Relaxed structures from a DFT study of Al on B's site next to Al on B's site in BN (P63/mmc); at the measured lattice

They can include metastable forms, forms that only their symmetry keeps from distorting, and reference structures, such as a clean host or a free molecule. Many lattices were held, and may come from another functional. Learned potentials proposed many of the starting structures, and made any amorphous part.

A supercell with the defect (2 Al, 82 B and 84 N atoms, charge +1, net moment 1 μB), relaxed in HSE06:
168
Lattice="-8.764 6.5056 -6.661 -8.764 6.5056 6.661 8.764 6.5056 -6.661" pbc="T T T"
N 0.027 11.63 -11.692
B -1.228 12.358 -11.665
N -1.233 13.783 -11.666
B -6.263 9.396 -8.361
B -3.766 9.403 -8.391
B -1.257 9.439 -8.445
B 1.252 9.403 -8.354
N -5.009 10.12 -8.367
N -2.507 10.123 -8.378
N -0.005 10.123 -8.358
B 3.754 9.399 -8.321
N 2.499 10.123 -8.327
B -5.01 11.568 -8.346
B -2.509 11.578 -8.346
B -0.005 11.577 -8.332
N -6.26 12.288 -8.326
N -3.758 12.291 -8.335
N -1.254 12.293 -8.334
B -6.259 13.734 -8.312
B -3.759 13.738 -8.328
B -1.256 13.74 -8.333
N -5.01 14.458 -8.32
N -2.505 14.461 -8.331
B -5.012 15.902 -8.323
N -6.263 16.625 -8.317
N -6.246 5.064 -5.009
N -3.749 5.058 -5.001
N -1.254 5.058 -4.998
N 1.244 5.064 -4.987
N 3.735 5.124 -4.959
N 6.263 5.197 -4.994
B -7.485 5.81 -5.029
B -4.997 5.779 -5.009
B -2.501 5.778 -5
B -0.006 5.779 -4.989
B 2.482 5.81 -4.964
B 4.99 5.853 -4.985
N -7.483 7.246 -5.025
N -4.991 7.225 -5.008
N -2.501 7.225 -5
N -0.012 7.225 -4.988
N 2.481 7.246 -4.967
N 4.994 7.278 -4.985
B -3.747 7.949 -5.01
B -1.255 7.949 -4.987
B -8.735 7.964 -5.019
B -6.235 7.954 -5.023
B 1.232 7.954 -4.971
B 3.732 7.964 -4.97
B 6.263 7.969 -4.994
N -8.733 9.392 -5.019
N -6.23 9.391 -5.031
N -3.745 9.393 -5.006
N -1.258 9.393 -4.992
N 1.228 9.391 -4.961
N 3.73 9.392 -4.967
B -9.993 10.083 -4.999
B -7.478 10.103 -5.038
B -4.989 10.12 -5.024
B -2.501 10.121 -4.999
B -0.013 10.12 -4.97
N -9.981 11.51 -4.965
N -7.469 11.535 -5.038
N -4.987 11.563 -5.03
N -2.501 11.564 -4.999
N -0.016 11.562 -4.964
B -6.232 12.285 -5.036
B -3.744 12.291 -5.018
B -1.258 12.291 -4.979
N -6.225 13.732 -5.038
N -3.744 13.735 -5.02
N -1.259 13.735 -4.978
B -4.988 14.46 -5.029
B -2.502 14.46 -4.999
N -5.003 15.905 -5.008
B -6.259 16.627 -4.988
B 2.476 10.103 -4.95
B -8.708 12.244 -4.929
B -7.475 14.444 -4.924
N -7.516 15.911 -4.928
B -8.758 16.7 -4.929
N -10.036 16.103 -4.792
N -8.646 13.646 -4.739
Al -10.041 14.507 -4.068
N -10.023 14.461 -2.045
B -11.305 13.717 -1.796
B -8.735 13.718 -1.791
B -2.503 2.892 -1.657
B 0.001 2.891 -1.673
N -1.252 3.615 -1.658
N 1.252 3.614 -1.68
B -6.269 5.06 -1.653
B 1.256 5.058 -1.661
N -7.515 5.786 -1.656
B -7.52 7.23 -1.655
N -8.764 7.955 -1.669
B -11.272 9.398 -1.675
B -8.765 9.399 -1.67
N -12.523 10.121 -1.675
N -10.016 10.124 -1.682
N -7.51 10.122 -1.661
B -15.031 11.563 -1.675
B -12.532 11.56 -1.698
B -10.018 11.56 -1.71
B -7.506 11.565 -1.673
B -5.006 11.576 -1.657
B -0.002 11.568 -1.65
N -13.776 12.288 -1.7
N -11.272 12.29 -1.734
N -8.765 12.291 -1.708
N -6.26 12.292 -1.672
N -3.757 12.293 -1.657
N -1.254 12.291 -1.659
B -13.785 13.73 -1.716
B -6.255 13.736 -1.672
B -3.755 13.74 -1.66
B -1.253 13.738 -1.667
N -15.027 14.456 -1.702
N -12.524 14.457 -1.746
N -7.516 14.459 -1.7
N -5.011 14.461 -1.661
N -2.506 14.461 -1.663
N -3.759 3.618 -1.648
B -3.758 5.055 -1.618
B -1.243 5.055 -1.635
N -5.01 5.786 -1.616
N -2.504 5.785 -1.595
N 0.001 5.782 -1.635
B 0.01 7.225 -1.619
N -6.258 7.953 -1.623
N -1.252 7.951 -1.586
N 1.251 7.951 -1.633
B -6.263 9.402 -1.633
B -1.246 9.403 -1.602
B 1.251 9.396 -1.636
N -5.006 10.123 -1.628
N -2.504 10.123 -1.613
N -0.003 10.12 -1.629
B -2.503 11.578 -1.647
B -5.039 7.213 -1.531
B -2.47 7.212 -1.532
B -3.754 9.439 -1.541
N -3.752 7.955 -1.278
Al -3.725 8.001 0.747
N -5.121 7.14 1.417
N -3.73 9.597 1.472
N -3.786 5.004 1.647
B -5.059 5.739 1.608
B -6.293 7.939 1.596
N -6.251 9.405 1.597
B -5.008 10.194 1.602
N -2.502 2.891 1.669
B -3.774 3.577 1.677
N -6.299 5.029 1.713
B -2.502 5.639 1.672
B -7.535 5.779 1.707
N -2.502 7.052 1.671
N -7.543 7.226 1.707
B -8.779 7.954 1.694
N -11.265 9.398 1.661
N -8.764 9.4 1.671
B -12.516 10.119 1.656
B -10.015 10.119 1.667
B -7.508 10.121 1.654
B -2.501 10.29 1.67
N -7.515 5.783 4.99
B -7.516 7.228 4.976
N -8.766 7.952 4.986
